Computed values

compound & symmetry & theory & energy below which phonons contribute half of the electrical resistivity at 77 K [meV] \\
\hline
A15 W$_{3}$Si & - & r2SCAN meta-GGA & 16 \\
BaAg & #62 & r2SCAN meta-GGA & 6.8 \\
LaCu$_{4}$P$_{3}$ & #129 & r2SCAN meta-GGA & 13 \\
D024 TiNi$_{3}$ & - & r2SCAN meta-GGA & 21 \\
Ir$_{4}$SiP & #123 & PBEsol + SOC & 14 \\
YAu & #63 & PBEsol + SOC & 9.5 \\
Pt$_{2}$Te & #194 & r2SCAN meta-GGA & 9.5 \\
HfTe$_{4}$ & #124 & r2SCAN meta-GGA & 7.7 \\
MgPt$_{5}$As & #123 & PBEsol + SOC & 11 \\
perovskite Sc$_{3}$AlN & - & r2SCAN meta-GGA & 25 \\
WMo$_{3}$ & #225 & r2SCAN meta-GGA & 22 \\
Pt$_{5}$HgP & #123 & PBEsol + SOC & 9.4 \\
NiP3 & Im-3 & r2SCAN meta-GGA & 24 \\
ThP & Fm-3m & PBEsol + SOC & 12 \\
LaRh$_{3}$B$_{2}$ & #191 & r2SCAN meta-GGA & 9.7 \\
TaSi$_{2}$ (tantalum disilicide) & #139 & PBEsol + SOC & 17 \\